Computed values

V_O defect in amorphous In-Ta oxide, In/Ta = 5/1 / HSE06 (remark: a learned potential made the glass; probably too shallow; leaves out levels buried in the valence band; some of its traps are shallow in r2SCAN, and may ionise in a larger cell) / standard deviation over sites of the filled Kohn-Sham defect level (charge 0) 0.51 eV
V_O defect in amorphous In-Sn oxide, In/Sn = 9/1 / DD-PBE0 (remark: a learned potential made the glass; leaves out levels buried in the valence band; some of its traps are shallow in r2SCAN, and may ionise in a larger cell) / standard deviation over sites of the filled Kohn-Sham defect level (charge 0) 0.36 eV
interstitial H in amorphous In-Ga-Sn-O with an In:Ga:Sn atomic ratio of 4:1:1 / DD-PBE0 (remark: a learned potential made the glass; not checked against measurements; leaves out levels buried in the valence band; some of its traps are shallow in r2SCAN, and may ionise in a larger cell) / standard deviation over sites of the filled Kohn-Sham defect level (charge -1, as a hydroxyl beside two trapped electrons) 0.52 eV